Computed values

compound & symmetry & case & method & remark & result \\
\hline
reaction of HF$_{2}$⁻(aq) with the low-k SiOCH model cluster Si(OSiH$_{3}$)$_{2}$(CH$_{3}$)-OSiH$_{3}$ that cleaves the Si–O bond & - & 3 additional explicit water molecules, 1 M etchant, associative mechanism & DLPNO-CCSD(T)/CBS//B3LYP-D4 plus ωB97M-V/SMD solvation & this method missed its lab check & free energy of the pre-reaction complex with respect to the isolated reactants at 25 °C 35.6 kJ/mol; Gibbs energy of activation Δ‡G for TS1 measured from the isolated reactants (formation of the Si-F bond, 25 °C) 70.8 kJ/mol; Gibbs energy of the addition intermediate at 25 °C measured from the isolated reactants 56.5 kJ/mol; relative Gibbs energy of TS2 (Si-O cleavage and H transfer, 25 °C, separated reactants = 0) 70.3 kJ/mol; free energy of the product complex with respect to the isolated reactants at 25 °C 36.8 kJ/mol \\
gallium(III) arsenide & F$\bar{4}$3m & ordered Si-for-As substitution (1 per 8 As sites), Ga$_{8}$As$_{7}$Si (F$\bar{4}$3m), uncharged cell, stretched in the [111] direction with all other strains free to relax & DFT-r2SCAN & on a k-mesh that may miss the band edges & theoretical bandgap between the highest occupied and lowest unoccupied states when strained 0% in tension (zero if the guest species contributes free carriers) 0.00 eV; theoretical bandgap between the highest occupied and lowest unoccupied states when strained 1% in tension (zero if the guest species contributes free carriers) 0.00 eV; theoretical bandgap between the highest occupied and lowest unoccupied states when strained 2.5% in tension (zero if the guest species contributes free carriers) 0.00 eV; theoretical bandgap between the highest occupied and lowest unoccupied states when strained 5% in tension (zero if the guest species contributes free carriers) 0.00 eV; theoretical bandgap between the highest occupied and lowest unoccupied states when strained 7.5% in tension (zero if the guest species contributes free carriers) 0.00 eV; theoretical bandgap between the highest occupied and lowest unoccupied states when strained 10% in tension (zero if the guest species contributes free carriers) 0.00 eV \\